DFT results

With revTPSS, we obtain for a neutral aluminum antisite on the titanium site in titanium trialuminide in Cmmm (supercell of 36 atoms, under titanium-rich conditions) (remark: doubtful: it includes the strain energy of another functional's geometry) a defect formation energy of 1.45 eV.
Calculations on a neutral C vacancy (next to 1 Ge and 3 Si) in GeSi2C3 in P3m1 (24-atom cell, from the pure elements) with LDA (remark: doubtful: it includes the strain energy of another functional's geometry) yield a defect formation energy of 3.46 eV.